Calculated properties

A free-standing 0.79 nm thick (0001) film of Co (P6₃/mmc) (slab of 4 atomic layers, ordered N adlayer (9.6 atoms/nm²) on the top surface, 300 K, transport along [1-100]) was studied in RPBE on rescaled PBEsol geometries (remark: not checked against measurements; a lower magnetic state may have been missed), where its conductance per unit width in the ballistic limit equals 10.4 G₀/nm, its ballistic electrical conductance divided by cross-section area equals 0.988 ×10¹⁵ S/m², its ratio of ballistic conductance per cross-sectional area to that of the bulk equals 0.954, its bulk-normalized conductivity (CRTA, same τ as bulk) equals 0.609, its majority-spin ballistic conductance fraction G_maj/(G_maj + G_min) equals 42 % and its ballistic conductance relative to the clean film along the same crystal direction equals 0.917. Within r2SCAN+rVV10, 6-atom manganese cluster on an unsupported MoS₂ monolayer with one out of 16 upper-layer S atoms missing (energetically best mounded or standing shape) is found to have a shortest Mn-Mn distance in the cluster of 2.46 Å, a closest contact with a surface S atom of 2.39 Å, a total Bader charge of the cluster of 2.08 e, a cluster-projected net spin moment, Hirshfeld scheme of 0.3 Bohr magnetons and an adhesion energy from a single-point free-cluster reference at the supported geometry (positive if bound) of 6.99 eV. Within r2SCAN, Cd migration by the vacancy mechanism in RuSi (Pm-3m) (on Si's site, paired with a vacancy of Si) is found to have a QTAIM (Bader) net atomic charge of Cd at the saddle point of 0.41 e, a Cd magnetic moment at the saddle point of 0 Bohr magnetons, a saddle-point relaxation volume of 7.6 Å³ and a d_min(Cd-Ru) at the TS of 2.41 Å. Within HSE06 on r2SCAN geometries, a Zn atom (neighbours O at 1.96, 2.00 and 2.02 Å; H at 1.65 Å; nearest metal Zn at 2.93 Å; 1.65 Å from the defect) at interstitial H (charge -1; as H on metal; nearest metals Zn at 1.7 Å, Zn at 1.7 Å, Zn at 3.2 Å, Ga at 3.3 Å and Ga at 3.3 Å) in gallium zinc oxide (amorphous, 1 Ga per 1 Zn) (remark: such values missed their lab check; a learned potential made the glass; usually not the lowest form at this charge) is found to have an electric quadrupole interaction constant C_Q(⁶⁷Zn) of 15.9 MHz and a quadrupole asymmetry parameter η of 0.50.